crystal, system, method, remark, result
trisilylamine adsorbed on a free monolayer of WS2, "coverage 0.72 per nm², intact", rev-vdW-DF2//r²SCAN+rVV10, not checked against measurements, adsorption energy (negative if bound) -0.48 eV
"RuCp2 adsorbed on Ge(100)-(2×1), with one SH and one H on each dimer, and every SH on the same side of the row", "coverage 0.78 per nm², intact", HSE06-D3//r²SCAN+rVV10, not checked against measurements, adsorption energy (negative if bound) -0.80 eV
"B2H6 adsorbed on Si(100)-(2×1), with one F on each dimer atom", "coverage 0.85 per nm², intact", r²SCAN+rVV10, not checked against measurements, adsorption energy (negative if bound) -0.26 eV
Sc(Me-amd)3 adsorbed on Al/Sc-terminated Al3Sc(111) precovered with 10.3 Sc per nm², "2.03 nm² cell, Me-amd: N,N'-dimethylacetamidinate", optB88-vdW//rev-vdW-DF2, the same calculation in rev-vdW-DF2 missed its lab check on clean surfaces; the surface itself rearranges, adsorption energy (negative if bound) -7.31 eV; change in adsorption energy from the clean surface (positive if weaker) -4.53 eV
"InMe3 adsorbed on fluorinated bixbyite Y2O3(111), with 9.3 F per nm²", "coverage 0.52 per nm², intact", rev-vdW-DF2//r²SCAN+rVV10, not checked against measurements; one of several forms of this termination, adsorption energy (negative if bound) -1.06 eV
Al(CH3CH(CH2)CH3)3 adsorbed on Al-terminated RuAl(100) precovered with 1.9 (EtCp) per nm², 1.61 nm² cell, RPBE//rev-vdW-DF2, the same calculation in rev-vdW-DF2 missed its lab check on clean surfaces; the layer rearranges into a lower form than its reference, adsorption energy (negative if bound) 0.67 eV
PF3 adsorbed on Al/Rh-terminated RhAl(110) precovered with 7.9 P per nm², 1.01 nm² cell, RPBE//rev-vdW-DF2, the same calculation in rev-vdW-DF2 missed its lab check on clean surfaces; the layer has a lower arrangement that the search missed; the search may have missed a lower arrangement of the layer, adsorption energy (negative if bound) 0.16 eV
Cu(100) with adsorbed BF3 and no other surface species or termination layer, "coverage 0.99 per nm², intact", r²SCAN+rVV10, this method missed its lab check, adsorption energy (negative if bound) -0.29 eV